First-principles data

LAK run on L12 Pt3In, In-site As (AsIn), with 25% arsenic finished: electronic density of states near the Fermi level (within about 0.4 eV) = 0.601 states/eV per atom
r2SCAN meta-GGA run on intermetallic Nb2W4Mo3 (P-3m1, #164) finished: ΔEf = -0.05 eV per atom
GAM run on Na2H2Ni3P2O10 (P-1, #2) finished: largest atomic spin magnetic moment = 1.571 μB
TM run on Ti3AlN2 (titanium aluminum nitride) (P6_3/mmc, #194) finished: electronic density of states near the Fermi level (within about 0.4 eV) = 0.460 states/eV per atom
HISS run on ZnInNO (Pca21), (100) surface, 5.9 Å film finished: calculated minimum direct energy gap = 2.376 eV
r2SCAN meta-GGA run on intermetallic Fe3Pt (Pm-3n, #223), Fe-site Al (AlFe), substitution level 1/24 finished: cell parameter a = 4.726 Å, average nearest-neighbor distance at the 14-coordinate dopant site = 2.758 Å, per-atom volume change ΔV/V0 = 0.177 %
DFT (PBEsol) run on Li4CuCl5 (R3m) finished: average high-frequency dielectric constant = 2.948, long-wavelength index of refraction (isotropic average) = 1.717
r2SCAN meta-GGA run on Ag2SnSbTe4 (P2/m, #10), Sb-site Mn (MnSb), substitution level 1/4 finished: cell parameter a = 7.381 Å, unit-cell edge length b = 4.274 Å, c-axis lattice parameter = 7.423 Å, average nearest-neighbor distance at the 6-coordinate dopant site = 2.952 Å, per-atom volume change ΔV/V0 = -1.638 %